First-principles data

crystal, symmetry, case, method, "on-site force constant (stiffest axis, with all other atoms held) [eV/Å²]", "on-site force constant (middle axis, with all other atoms held) [eV/Å²]", "on-site force constant (softest axis, with all other atoms held) [eV/Å²]"
3C-SiC, F-43m, "boron–nitrogen complex (BSi–NC), 3C polytype, charge 0, C3v symmetry, atom: the defect's N, with 3 Si as neighbours", DFT-r2SCAN, 25.8, 25.6, 10.8
ferroelectric orthorhombic HfO2, -, "carbon–tantalum complex (CO–TaHf), charge +3, at a 3-fold site of O, C1 symmetry, atom: the defect's C, with 2 O, 1 Ta and 1 Hf as neighbours", DFT-r2SCAN, 36.1, 16.5, 12.7